Task: estimate the r2SCAN molecular dynamics result for one impact of a neutral 6.8 eV Xe atom on pristine platinum (111) surface (incident axis tilted 30° from the surface normal, two top-layer Pt atoms 1.38 and 1.69 Å off axis, slab T = 0 K) (remark: not checked against measurements; one trajectory, not a mean).
Answer: kinetic energy of the reflected Xe 2.52 eV, share of its energy that the reflected Xe keeps 37.0 %, exit angle of the reflected Xe (from the normal) 49 degrees and scattering angle of the reflected Xe (from its incident direction) 101 degrees